DFT results

| Compound | Symmetry | Functional | Result |
|---|---|---|---|
| C14H12BrNO | P21 | r²SCAN+rVV10 | mean Bader charge (C) 0.11 e; mean Bader charge (H) 0.09 e; mean Bader charge (O) -1.16 e; mean Bader charge (N) -1.33 e; mean Bader charge (Br) -0.07 e |
| Mg2Pt9Sb | P4/mmm | r2SCAN meta-GGA | plasma frequency 3.81 eV; rms Fermi velocity 3.71 ×10⁵ m/s; resistivity times mean free path 13.8 ×10⁻¹⁶ Ω m²; lowest plasma frequency 2.85 eV; highest plasma frequency 4.21 eV; resistivity times mean free path along best axis 11.4 ×10⁻¹⁶ Ω m² |